Calculated properties

Zr3MgC (space group Pm-3m, no. 221) by r²SCAN => bulk modulus B 125 GPa
H2Zn2O3 (space group P-3m1, no. 164) by BEEF-vdW => bulk modulus B 40 GPa
MnMoTaV (space group P42/mmc, no. 131) by SevenNet-l3i5 (machine-learned potential) => bulk modulus B 218 GPa
V2MnIr9 (space group P4/mmm) by PBEsol (remark: not the ground state) => bulk modulus B 339 GPa